| Crystal | Case | Functional | Remark | Result |
|---|---|---|---|---|
| reaction Ni(tmeda)(CH3)Cl* → Ni(tmeda)Cl* + CH3* on Al-terminated NiAl(100) | tmeda: tetramethylethylenediamine | harmonic transition-state theory on optB88-vdW//rev-vdW-DF2 | the same calculation in rev-vdW-DF2 missed its lab check on barriers; the saddle has no imaginary mode on a rigid slab | log10(k_rev/s⁻¹) at 300 °C, per site at unit coverages -0.8 |
| H loss from adsorbed AlH(CH₃)₂ to give Al(CH₃)₂* and H* on the Al/Ir termination of IrAl(110) in the presence of preadsorbed Ir (15.6 atoms nm⁻²) | supercell area of 1.02 nm² | harmonic transition-state theory on optB88-vdW//rev-vdW-DF2 | the same calculation in rev-vdW-DF2 missed its lab check on clean surfaces' barriers; an adsorbed state may be short-lived | log10(k_rev/s⁻¹) at 300 °C, per site at unit coverages 8.7 |
| reaction Ir(EtCp)(cod)* + O* → Ir(cyclo[CCH2CH2CHCHCH2CH2CH])(EtCp)* + OH* on Ir(100) | cod: 1,5-cyclooctadiene | harmonic transition-state theory on RPBE//rev-vdW-DF2 | an adsorbate's ring lies on the surface, and has nearly left its metal | log10(k_rev/s⁻¹) at 300 °C, per site at unit coverages -17.5 |
| reaction SiH₂I₂* → SiH₂I* + I* on Ni-terminated δ-Ni₂Si(100) (axes b < a < c) precovered with 5.7 CO per nm² | supercell area of 1.05 nm² | harmonic transition-state theory on r²SCAN+rVV10//rev-vdW-DF2 | the same calculation in rev-vdW-DF2 missed its lab check on clean surfaces' barriers; the layer rearranges into a higher form than its reference, and a lower one may exist | log10(k_rev/s⁻¹) at 300 °C, per site at unit coverages 2.3; log10 of the probability of reaction per impinging gas molecule at 300 °C, provided the layer does not block it 0.0 |